Within PBEsol on HSE06 geometries, osmium at the aluminum position in corundum (Al2O3) (q = +1, S = 1, approximate C1 symmetry) (remark: not fully relaxed) is found to have a net spin magnetization summed over all Al sites of 0.05 electrons, a net spin magnetization summed over all O sites of 0.58 electrons and a net spin magnetization summed over all Os sites of 1.37 electrons.